DFT-r2SCAN run on Ba2Pd3PtSn4 in P-4m2 finished: L* (CIELAB colour) = 82, CIELAB a* = -6, yellowness (b*) = 20, CIELAB chroma = 21
DFT-r2SCAN run on ScHfCu2Al4 in Amm2 finished: L* (CIELAB colour) = 78, CIELAB a* = 0.00, yellowness (b*) = 1, CIELAB chroma = 1
DFT-r2SCAN run on MnCoSi2 in P4/mmm finished: L* (CIELAB colour) = 73, CIELAB a* = 5, yellowness (b*) = 8, CIELAB chroma = 9
DFT-r2SCAN run on YbRu in Pm-3m finished: L* (CIELAB colour) = 79, CIELAB a* = -2, yellowness (b*) = 16, CIELAB chroma = 16
DFT-r2SCAN run on ZrPtZn in Pnma finished: L* (CIELAB colour) = 79, CIELAB a* = 2, yellowness (b*) = 5, CIELAB chroma = 5
DFT-r2SCAN run on La2MnAl3 in R-3m finished: L* (CIELAB colour) = 82, CIELAB a* = 1, yellowness (b*) = 1, CIELAB chroma = 1
DFT-r2SCAN run on ZnIn4Ga3 in C2/m finished: L* (CIELAB colour) = 95, CIELAB a* = -1, yellowness (b*) = -1, CIELAB chroma = 1
DFT-r2SCAN run on SrIn3 in P63/mmc finished: L* (CIELAB colour) = 87, CIELAB a* = 0.00, yellowness (b*) = 6, CIELAB chroma = 6
DFT-r2SCAN run on ScMg4Au5 in P4/mmm finished: L* (CIELAB colour) = 90, CIELAB a* = 1, yellowness (b*) = 2, CIELAB chroma = 3
DFT-r2SCAN run on La2Rh4SnP3 in P-4m2 finished: L* (CIELAB colour) = 73, CIELAB a* = 3, yellowness (b*) = 3, CIELAB chroma = 4
DFT-r2SCAN run on Hf3Pd12Ga in P4/mmm finished: L* (CIELAB colour) = 82, CIELAB a* = -4, yellowness (b*) = -1, CIELAB chroma = 4
DFT-r2SCAN run on Np2Be4AlSi3 in P-4m2 finished: L* (CIELAB colour) = 74, CIELAB a* = 2, yellowness (b*) = 0.00, CIELAB chroma = 2